First-principles data

crystal & case & theory & remark & result \\
\hline
outward hydrogen transport at the (111)-oriented rhodium surface & H adlayer at 14.2 at./nm² (8 at./cell), only the most weakly held atom starting below the surface, from its energetically preferred site within a depth of 2.15 Å to its preferred surface site & BEEF-vdW on rescaled rev-vdW-DF2 geometries & not checked against measurements & overall activation barrier Ea (not ZPE-corrected) 0.15 eV \\
outward oxygen transport at the (10-10)-oriented ruthenium surface & O coverage 1.4 nm⁻², lowest-energy subsurface site (depth ≤ 2.15 Å) → lowest-energy adsorption site & BEEF-vdW on rescaled rev-vdW-DF2 geometries & - & overall activation barrier Ea (not ZPE-corrected) 0.05 eV \\
Mo(110) whose terrace holds 8.0 F atoms per nm² & etch step *MoF4 + *F → MoF5(g) (the Mo is an adatom, and takes F from the terrace), surface area of 1.12 nm² per cell & r2SCAN+rVV10 & not checked against measurements; a higher saddle may lie on the way; the open-shell product is less sure & effective activation energy Ea,eff (largest uphill climb from any state to a later one, desorption included) 4.58 eV \\
(101) surface of α-cristobalite SiO2 with a single-silanol density of 4.9 nm⁻² & etch step (*CH2)(*O)2SiF + HF(g) + NH3(g) → (*CH2)(*O)SiF2 + *OH + NH3(g) (HF breaking the Si-O back bond, with NH3 as the proton's relay; CH2 in place of one of the site's O neighbours), simulation cell of 1.63 nm² & RPBE//r2SCAN+rVV10 & r2SCAN+rVV10 missed its lab check on barriers; a better way to the gas may need less; a lower adsorbed state, with the proton already passed, may exist & largest forward energy span between any two states of the reaction profile, including desorption 1.58 eV \\
Ir(111) whose terrace holds 3.9 F atoms per nm² & etch step *IrF + *F → IrF2(g) (the Ir is an adatom, and takes F from the terrace), surface area of 1.02 nm² per cell & RPBE//r2SCAN+rVV10 & not checked against measurements; a higher saddle may lie on the way; the open-shell product is less sure & effective activation energy Ea,eff (largest uphill climb from any state to a later one, desorption included) 3.14 eV \\
fluorinated (-111) surface of monoclinic HfO2 with 18.3 F atoms per nm² & ligand transfer F* + Si(CH3)4 → CH3* + SiF(CH3)3, which hands CH3 to a top Hf atom (originally bonded to 5 F and 3 O), surface area of 1.31 nm² per cell & ωB97M-V//r2SCAN+rVV10 & r2SCAN+rVV10 missed its lab check on barriers; a higher saddle may lie on the way; other bonds change too; the product has a lower form; the starting site has a lower form; the surface is metastable, as it has a lower form & effective activation energy Ea,eff (largest uphill climb from any state to a later one, desorption included) 1.95 eV \\
Si(100)-(2×1) slab fully F-capped at the dimers, one F per dimer atom & etch step (*Si)SiF3 + F(g) → *Si• + SiF4(g) (F• breaking the last Si-Si back bond; once the site has reacted with 2 F2), surface area of 1.18 nm² per cell & HSE06-D3(BJ)//r2SCAN+rVV10 with a ωB97M-V cluster correction & r2SCAN+rVV10 missed its lab check on barriers; its electronic state is in doubt; no saddle was found; semilocal DFT tends to lower or remove radicals' barriers & effective activation energy Ea,eff (largest uphill climb from any state to a later one, desorption included) 0.38 eV \\
outward diffusion of H at the Cu(111) surface & 2.0 H atoms/nm², from its most stable site up to 2.15 Å deep to that on the surface & BEEF-vdW on rescaled rev-vdW-DF2 geometries & - & overall activation barrier Ea (not ZPE-corrected) 0.02 eV \\